First-principles data

Task: estimate the PBE result for Ga2AlAs3 (space group P3m1) (-2.4% biaxial strain in the (10-10) plane).
Answer: energy relative to the unstrained structure 12.19 meV atom⁻¹ and ⟨σ<sub>∥</sub>⟩ (tension positive) -3.482 GPa

Task: estimate the PBEsol+D3 result for matlockite-type BaFCl (space group P4/nmm) (at 0.5 GPa).
Answer: harmonic average of the effective mass of holes over crystal directions 1.401 m0

Q: What does PBE give for TaC (space group P63mc)?
A: The electronic DOS in a window of about ±0.4 eV centered on the Fermi energy is 0.425 states/eV per atom.

Task: estimate the optB88-vdW result for Ta<sub>2</sub>NbC<sub>3</sub> (space group P-6m2) (-3% strain applied along the [0001] axis).
Answer: electronic DOS in a window of about ±0.4 eV centered on the Fermi energy 0.406 states/eV per atom

Task: estimate the PBE result for InGaAsP (space group Pmm2).
Answer: crystallographic density D<sub>x</sub> 4.819 g/cm^3, mean NN distance 2.486 angstrom, lattice parameter a 4.110 angstrom, unit-cell parameter b 4.138 angstrom, c-axis lattice parameter 5.885 angstrom and avg. NN distance at the P site (4 neighbors) 2.505 angstrom

Q: What does PBEsol give for CuBO<sub>2</sub> (space group P2<sub>1</sub>/c)?
A: The harmonic average of the effective mass of holes over crystal directions is 2.578 m0.

Q: What does PET-OMat-S (machine-learned potential) give for SbNbC<sub>2</sub> (space group P6<sub>3</sub>mc)?
A: The mean atomic volume is 19.9 Å³ per atom.

Q: What does HSE06@PBE give for CdZnTe2 (space group P3m1)?
A: The calculated lowest direct band-gap energy E<sub>dir</sub> is 1.340 eV.

Task: estimate the PBE result for B2 LiMg (space group Pm-3m).
Answer: lattice parameter a 3.432 angstrom, crystallographic density D<sub>x</sub> 1.283 g/cm^3, mean NN distance 2.973 angstrom, minimum distance from Mg to its nearest neighbors 2.973 angstrom and distance from magnesium to the furthest atom in its first coordination sphere 2.973 angstrom

Q: What does PBEsol give for TiAs (space group Fm-3m) (remark: without LO-TO splitting)?
A: The maximum zone-center phonon frequency (no LO-TO splitting) is 278 cm⁻¹.

Task: estimate the HSE06 result for Pb<sub>2</sub>HfSnO<sub>6</sub> (space group Pmm2) (lattice fixed to that of Pb<sub>2</sub>TiSnO<sub>6</sub>).
Answer: calculated lowest direct band-gap energy E<sub>dir</sub> 3.651 eV

Task: estimate the PBEsol result for ordered Ba<sub>0.5</sub>Sr<sub>0.5</sub>TiO<sub>3</sub> (space group Imm2).
Answer: distance from titanium to the furthest atom in its first coordination sphere 2.080 angstrom